trigonal In8SbP7 [#156], bands: hse06, direction: slowest, kelvin: 300, field: 100, length: 50
functional: ensemble Monte Carlo (on r2SCAN's valleys corrected by HSE06)
peak electron drift velocity along the slowest direction: 2.41 10⁷ cm/s
applied field bringing electrons to 90% of peak drift velocity in the direction of slowest transport: 7.2 kV/cm
field at the electrons' peak velocity, in the slowest direction: 11 kV/cm
electron velocity drop (v_peak − v_d(2E_peak))/v_peak along the slowest direction: 31 %
electron drift velocity at 100 kV/cm along the slowest direction: 0.59 10⁷ cm/s
average electron energy at 100 kV/cm along the slowest direction: 0.769 eV

tetragonal SrMgCoH6 [#129]
functional: DFT (r2SCAN)
remark: the magnetic order is undecided
total magnetic moment per atom: 0.00 μB/atom

orthorhombic ScHf2IrPt2SnBiSb [#44]
functional: DFT (r2SCAN)
E_f: -1.05 eV atom⁻¹

rhombohedral Li3CrF6 [#146]
functional: r2SCAN+U
mass density: 3.20 g/cm³
decomposition energy (negative if stable): -11 meV per atom

trigonal sodium sulfite (Na2SO3) [#147], (0001) slab
functional: r2SCAN+rVV10
ionization potential (IP): 4.45 eV

Li2C2 [Immm]
functional: hybrid DFT (HSE06)
calculated band gap E_g: 4.68 eV

orthorhombic Ag4Au2Bi [#63]
functional: DFT (r2SCAN)
total magnetic moment per atom: 0.00 μB/atom

Cu3Au-type MnPd3
functional: DFT (r2SCAN)
remark: the magnetic order is undecided
largest local moment: 4.18 μB
magnetization: 0.00 T
modulus of the electron spin polarization P(E_F): 0.00 %
magnetic energy difference ΔE = E_other − E_FM (lowest-energy other order): -4 meV per magnetic atom
measured: MnPd3 (long-period Cu3Au-type superlattice, I4/mmm): ordered moment = 4.1 μB (powder, for Mn, neutron diffraction)